First-principles data

At the HSE06 on r2SCAN geometries level, an O atom (bonded to 2 Ga and 1 Zn; 2.40 Å from the defect) at interstitial H (charge +1; as a hydroxyl; nearest metals Ga at 2.5 Å, In at 2.8 Å, In at 2.9 Å, In at 3.0 Å and In at 3.0 Å) in low-density non-crystalline InGaZnO₄ (mass density 4.75 g/cm³) (remark: such values missed their lab check; a learned potential made the glass; includes a lasting rearrangement of the glass) shows a C_Q (e²qQ/h) of ¹⁷O of 5.45 MHz.